Simulation summary

Q: What does revTPSS give for BaSrCuP2 in Cmc21?
A: The calculated band gap is 0.0 eV.

Q: What does HSE06+D3 give for Xe in P63/mmc?
A: The calculated band gap is 7.4 eV.
Experiment gives Xe (solid) a band gap of 9.3 eV (solid, at zero pressure).

Task: estimate the DFT-HSE06 result for orthorhombic Cu2ZnSiO2Se2 in Fmm2, No. 42 (at 8 GPa) (remark: doubtful).
Answer: calculated band gap 0.3 eV

Q: What does r2SCAN+D3(BJ) give for trigonal PoBiBr in P3m1, No. 156 (+2% uniaxial strain along [11-20])?
A: The calculated band gap is 0.9 eV.

Task: estimate the revTPSS result for body-centered tetragonal niobium(IV) oxide in I41/a, No. 88 (-0.5% biaxial strain in the (001) plane).
Answer: calculated band gap 0.5 eV
In the lab, unstrained NbO2 (I41/a) shows a band gap of 0.88 eV.

Q: What does vdW-DF3-opt2 give for tetragonal Na2BrI in P4/mmm, No. 123?
A: The calculated band gap is 3.7 eV.

Q: What does DFT-PBEsol give for MAX-phase Ta2GaC (+1% biaxial strain in the (0001) plane)?
A: The calculated band gap is 0.0 eV.

Q: What does DFT-HSE06 give for orthorhombic V2Pd3Pt3 in Pmmm, No. 47 (on the lattice of Nb2Pd3Pt3)?
A: The calculated band gap is 0.0 eV.

Task: estimate the WC result for scheelite lutetium orthoniobate in I41/a, No. 88 (+2.4% biaxial strain in the (001) plane, other dimensions held).
Answer: calculated band gap 3.7 eV

Task: estimate the DFT-PBEsol result for Nb6AlSb in Pm-3.
Answer: calculated band gap 0.0 eV

Q: What does DFT-HSE06 give for monoclinic Ca2SrAl2As4 in C2/m, No. 12 (+6.75% shear strain between [001] and [010])?
A: The calculated band gap is 0.6 eV.

Q: What does MS2 give for orthorhombic NiPtAgCuRu4 in Pmm2, No. 25?
A: The calculated band gap is 0.0 eV.

Q: What does DFT (LDA) give for rhombohedral MnHgTe2 in R-3m, No. 166 (spins tetrahedral)?
A: The calculated band gap is 0.0 eV.

Q: What does DFT-HSE06 give for rhombohedral ScTlF6 in R-3, No. 148 (on the lattice of InTlF6)?
A: The calculated band gap is 6.1 eV.

Q: What does DFT (LDA) give for triclinic Cd4Hf3SnO12 in P-1, No. 2 (-1.5% uniaxial strain along [001])?
A: The calculated band gap is 2.1 eV.

Task: estimate the optB88-vdW result for orthorhombic ScTiNi in Pnma, No. 62.
Answer: calculated band gap 0.0 eV

Q: What does DFT-HSE06 give for trigonal SrLaPt2P2 in P-3m1, No. 164?
A: The calculated band gap is 0.0 eV.

Q: What does SG4 give for CoCu3Al6 in P3m1?
A: The calculated band gap is 0.0 eV.

Task: estimate the DFT-PBEsol result for hexagonal Mg3AlN3 in P63/mmc, No. 194.
Answer: calculated band gap 0.0 eV

Q: What does DFT-r2SCAN give for hexagonal GaAg3 in P63/mmc, No. 194?
A: The calculated band gap is 0.0 eV.

Q: What does r2SCAN+D3(BJ) give for triclinic C7H5Br2NO2 in P-1, No. 2 (at 3 GPa)?
A: The calculated band gap is 2.7 eV.

Q: What does DFT-HSE06 give for orthorhombic Mn2C in Pnnm, No. 58 (spins parallel)?
A: The calculated band gap is 0.0 eV.

Task: estimate the DFT-HSE06 result for triclinic MnC18N5H16O4 in P-1, No. 2 (+4.5% uniaxial strain along [001]).
Answer: calculated band gap 2.8 eV

Q: What does OFR2 give for monoclinic Zr4Au in C2/m, No. 12?
A: The calculated band gap is 0.0 eV.

Task: estimate the DFT-HSE06 result for Sc4Ta3NbO16 in C2.
Answer: calculated band gap 5.0 eV

Q: What does SCAN0 give for monoclinic Ba3MoO6 in C2/m, No. 12 (+4.5% shear strain between [100] and [010])?
A: The calculated band gap is 4.4 eV.

Q: What does DFT-HSE06 give for Na2CuCl3 in I4/mmm?
A: The calculated band gap is 3.1 eV.

Q: What does GLLB-SC give for cubic cesium silicofluoride (Cs2SiF6) in Fm-3m, No. 225 (+1% biaxial strain in the (111) plane)?
A: The calculated band gap is 13.3 eV.

Q: What does DFT-HSE06 give for double perovskite La2FeCoO6 in R-3, No. 148?
A: The calculated band gap is 3.0 eV.

Q: What does r2SCAN+rVV10 give for hexagonal Zr3PdNiCuAl3 in P-6, No. 174 (+1.5% biaxial strain in the (11-20) plane)?
A: The calculated band gap is 0.0 eV.

Task: estimate the DFT (LDA) result for MnGeTe3 in R-3 (spins ferromagnetic).
Answer: calculated band gap 0.0 eV

Task: estimate the DFT-PBEsol result for TiCo6Ge6 in P6/mmm.
Answer: calculated band gap 0.0 eV